DFT (PBEsol) run on KNaI2 [R-3m, #166], neutral antisite K on the Na sublattice, supercell size: 28 atoms finished: average outward relaxation of the first-neighbor shell around the defect = 0.153 Å, max. displacement of host atoms = 0.161 Å
r2SCAN meta-GGA run on Li2AuGe [F-43m, #216], neutral Li vacancy defect (next to 4 Au and 4 Li), supercell size: 32 atoms finished: average outward relaxation of the first-neighbor shell around the defect = -0.238 Å, max. displacement of host atoms = 0.491 Å
DFT (PBE) run on CaLaSn [P63/mmc], neutral La vacancy, 36-atom cell finished: average outward relaxation of the first-neighbor shell around the defect = -0.067 Å, max. displacement of host atoms = 0.530 Å
r2SCAN+D3(BJ) run on Mo4Te3S5 [P1, #1], neutral S vacancy defect (site 5 of 5), supercell size: 24 atoms finished: average outward relaxation of the first-neighbor shell around the defect = -0.016 Å, max. displacement of host atoms = 0.116 Å
DFT (PBEsol) run on wurtzite magnesium telluride, neutral Te vacancy defect, supercell size: 36 atoms finished: average outward relaxation of the first-neighbor shell around the defect = -0.393 Å, max. displacement of host atoms = 0.528 Å
r2SCAN meta-GGA run on SrAu2O4 [I4_1/a, #88], neutral Sr vacancy defect, supercell size: 28 atoms finished: average outward relaxation of the first-neighbor shell around the defect = 0.102 Å, max. displacement of host atoms = 0.115 Å
DFT (PBEsol) run on SnGeSi2O8 [Cmmm], neutral O vacancy (next to 1 O, 2 Si and 1 Sn), 24-atom cell finished: average outward relaxation of the first-neighbor shell around the defect = -0.217 Å, max. displacement of host atoms = 0.804 Å
DFT (PBEsol) run on Sb3AsSe3 [R3m, #160], neutral antisite Se on the Sb sublattice, supercell size: 28 atoms finished: average outward relaxation of the first-neighbor shell around the defect = 0.088 Å, max. displacement of host atoms = 0.250 Å